First-principles data

Within r²SCAN, Mg14CrGa [P-6m2] is found to have a volume of 21 Å³/atom.

Within r2SCAN+U+rVV10, K2AgCuCl6 [C2/m] is found to have a nearest neighbours (Cu–Cl) of 2.28 Å, a nearest neighbours (Ag–Cl) of 2.41 Å and a nearest neighbours (K–Cl) of 3.23 Å.

La2Cu2In3 [C2/m] was studied in r²SCAN, where its formation energy equals -0.4 eV/atom.

Within r²SCAN, Ba3Cu3Si2 [R-3m] is found to have a states at the Fermi level of 0.42 per eV per atom.

K2Ba2US6 [C2/m] was studied in r2SCAN+rVV10, where its hole mass (along b) equals 1.3 m_e, its hole mass (at 6° from the normal to the bc plane) equals 2.0 m_e and its hole mass (at 6° from c) equals 5.5 m_e.

Ti5In2Sb [I4/mmm] was studied in r²SCAN, where its quadrupole coupling size (Sb) equals 14.1 MHz and its highest NQR line (Sb) equals 4.24 MHz.

Ba4LuPt3O12 [C2/m] was studied in r²SCAN, where its net spin moment (with spin-orbit coupling) equals 0.38 μB per formula unit.

Within r2SCAN+rVV10, C17H16N2O3 [P-1] is found to have an electron mass (at 3° from b) of 5.7 m_e and an electron mass (at 10° from the normal to the bc plane) of 42 m_e.

Within r²SCAN, Ca3Ni2Zn2As4 [P-3m1] is found to have a mean Bader charge (Ca) of 1.43 e, a mean Bader charge (Ni) of -0.30 e, a mean Bader charge (Zn) of 0.56 e and a mean Bader charge (As) of -1.20 e.

Within r²SCAN, Fe4RhIr3 [Pmmm] is found to have a states at the Fermi level per eV per atom of its element (Fe 3d) of 0.20, a states at the Fermi level per eV per atom of its element (Rh 4d) of 0.50 and a states at the Fermi level per eV per atom of its element (Ir 5d) of 0.19.

Within r2SCAN+rVV10, MgPaBr6 [C2/m] is found to have an energy above hull of 42 meV/atom, a cohesive energy of 3.85 eV/atom, a density of 4.79 g/cm³ and a formation energy with spin-orbit coupling of -1.649 eV/atom.

Within r2SCAN+U, AgNiRuF6 [P-31c] is found to have an electrons per atom (filled shells, Ag 4d) of 9.9, a band centre from the valence band top (filled shells, Ag 4d) of -1.62 eV, an electrons per atom (filled shells, Ni 3d) of 8.2, a band centre from the valence band top (filled shells, Ni 3d) of -4.05 eV, an electrons per atom (filled shells, Ru 4d) of 6.0 and a band centre from the valence band top (filled shells, Ru 4d) of -2.34 eV.